Y3PdLiAg (space group I4/mmm) was studied in HSE06, where its calculated band-gap energy equals 0.00 eV.

Within HSE06, PdF4 (palladium(IV) fluoride) (space group #43) (+2.4% biaxial strain parallel to (001)) is found to have a calculated minimum direct band gap of 2.940 eV.

Within HSE06, GaAl2B2As5 (space group R3m) is found to have a calculated band-gap energy of 1.06 eV.

Within GW (G0W0@r²SCAN), AlB2P2As (space group #119) (-1% biaxial strain parallel to (001)) is found to have a calculated band-gap energy of 1.26 eV.

Within LDA, LuAl2Si2 (space group P-3m1) (-1.6% biaxial strain in the (0001) plane) is found to have a calculated band-gap energy of 0.00 eV.

Ca3In3S3I2Cl (space group #8) was studied in LAK (remark: doubtful: it includes the strain energy of another functional's geometry), where its formation energy per atom equals -1.63 eV per atom.

Within BEEF-vdW, NiAgIn4 (space group P4/mmm) is found to have a calculated band-gap energy of 0.00 eV.

Within PBEsol, LiCd2AlS4 (space group #121) is found to have an elastic stiffness coefficient c13 of 46.11 GPa, an elastic stiffness coefficient c33 of 64.68 GPa, an elastic stiffness coefficient c44 of 29.00 GPa, a νH of 0.337, a vL (polycrystal) of 4.627 km/s and a S-wave velocity of the polycrystalline material of 2.293 km/s.

Within HSE06, Ni3Pd (space group I4/mmm) is found to have a volume of 12.4 Å3/atom.

MgCd2Zn2S5 (space group #44) was studied in HSE06, where its maximum distance from Cd to its first-shell neighbors equals 2.532 angstrom.

Sc2LaCu (space group #99) was studied in LDA, where its calculated band-gap energy equals 0.00 eV.

YTiC (space group P4/nmm) (on the lattice of YTiO) was studied in PBEsol, where its wavenumber of the lowest-lying optical phonon at the Brillouin zone centre (negative if imaginary) equals 113.8 cm^-1.

Within r²SCAN+D3(BJ), Hf2Zr2C (space group #164) is found to have a mean density of states in a window of roughly ±0.2 eV centred on EF of 0.611 states/eV per atom.

Within SevenNet-l3i5 (machine-learned potential), NbRuMo (space group #156) (remark: without LO-TO splitting) is found to have a highest phonon wavenumber at q = 0 (without LO–TO splitting) of 160 cm^-1.

Ca4S3Se (space group #123) (under 0.5 GPa) was studied in HISS, where its calculated band-gap energy equals 3.69 eV.

KGaS2 (potassium gallium disulfide) (space group #140) was studied in HSE06 (remark: without LO-TO splitting), where its highest phonon wavenumber at q = 0 (without LO–TO splitting) equals 386 cm^-1.

CsZnP (space group #194) was studied in PBEsol, where its elastic stiffness coefficient c13 equals 9.80 GPa, its elastic stiffness coefficient c33 equals 64.28 GPa, its elastic stiffness coefficient c44 equals 16.66 GPa, its νH equals 0.223, its vL (polycrystal) equals 3.979 km/s and its S-wave velocity of the polycrystalline material equals 2.375 km/s.

Within HSE06+D3(BJ), InAlS3 (space group C2/m) is found to have a calculated band-gap energy of 2.47 eV.

PtBiTe (space group #31) was studied in HSE06, where its bulk modulus B0 equals 96 GPa.

Within SevenNet-l3i5+D3(BJ) (machine-learned potential), HfRhP (space group #216) is found to have a formation energy per atom of -0.95 eV per atom.

Within r2SCAN, BaMgSn2Te4 (space group #10) is found to have a formation energy per atom of -0.80 eV per atom.

Within PBEsol, CdHgSnGeAs4 (space group I-4) is found to have a calculated band-gap energy of 0.00 eV.

CsK2InCl6 (space group #146) (+2% biaxial strain parallel to (0001)) was studied in LDA, where its E_strained − E_unstrained equals 2.264 meV/atom and its mean in-plane stress (negative in compression) equals 0.586 GPa.

ScGaAl2N4 (space group #10) was studied in PBEsol, where its static dielectric constant κ equals 34.5.